Compound & System & Theory & Remark & Nuclear quadrupole coupling constant C_Q of ¹⁷O [MHz] & Electric field gradient asymmetry parameter \\
\hline
amorphous InGaZnO4 & O atom (bonded to 1 In, 1 Ga and 1 Zn at 1.80 to 2.02 Å), defect-free, quenched sample 3 & r2SCAN meta-GGA & such values missed their lab check; a learned potential made the glass & 5.20 & 0.22 \\